[r2SCAN+SOC] S1 Zr2 (P-3m1), Cl_{S} center, substitution level 1/9: density of states N(E) averaged over approximately E_F ± 0.4 eV = 0.445 states/eV per atom
[MGGAC] Mo2Mn3Fe (R-3m) (remark: doubtful: the average over energy may be far from the value at the Fermi level itself, and can even change the other way): density of states N(E) averaged over approximately E_F ± 0.4 eV = 1.043 states/eV per atom
[DFT-r2SCAN] C3 Si2 Ta1(100) (I-4m2), 6.3 Å thick layer: electron affinity (EA) = 4.02 eV
[DFT-HSE06] Co5 Ru1 Ta2 (Cmmm): volume per atom = 12.1 A^3/atom
[TM] Ag2 Mg1 Sn1 (P4/mmm), neutral Sn_{Ag} center, 32 atoms per supercell: density of states N(E) averaged over approximately E_F ± 0.4 eV = 0.321 states/eV per atom
[DFT-r2SCAN] Ruddlesden-Popper Sr2TiO4, Cd_{Ti} center, substitution level 1/5: net magnetic moment of the simulation cell (spin only) = 2 μB, largest atomic spin magnetic moment = 0.319 μB
[DFT-r2SCAN] Ba7 Ca1 Sr4(10-10) (P-3m1), 11.7 Å thick layer: γ_surf = 0.41 J m⁻²
[DFT-PBEsol] K2NiF4-type Ca2SiO4 (I4/mmm), Ru_{Si} center, substitution level 1/5 (remark: doubtful: the cell isn't fully relaxed): substitution energy E_sub = 6.64 eV
[AM05] Pb1 S5 Sn4(100) (I4), 13.7 Å thick layer: ionisation energy = 4.23 eV
[rVV10] Hf2TiSe6 (P-31m): isotropic shear modulus μ (Hill approximation) = 22.66 GPa, Hill Young's modulus E_H = 56.23 GPa, stiffness matrix element C11 = 108.7 GPa, stiffness matrix element C12 = 24.73 GPa, stiffness matrix element C13 = 12.97 GPa, stiffness matrix element C33 = 42.83 GPa
[DFT (LDA)] Ru1 Sn2 (I4/mcm), Pt_{Ru} center, substitution level 1/8: density of states N(E) averaged over approximately E_F ± 0.4 eV = 0.597 states/eV per atom
[PET-OMat-S (machine-learned potential)] Co2 Ni2 Pd1 (I4/mmm): E_form = 0.04 eV/atom
[DFT-HSE06] Al4 N1 P3(11-20) (R3m), 9.2 Å thick layer: ionisation energy = 6.00 eV
[DFT-HSE06] RuFeP4 (P2/m), (110) surface, 12.2 Å film (remark: doubtful: it includes the strain energy of another functional's geometry): γ_surf = 1.87 J m⁻²
[DFT-PBEsol] MoIr4Cu3Al4 (C2), (100) surface, 8.1 Å film: work function φ = 4.80 eV
[DFT-PBEsol] NaInGe (F-43m), Mg substituting for Na, 1 in 8: density of states N(E) averaged over approximately E_F ± 0.4 eV = 0.177 states/eV per atom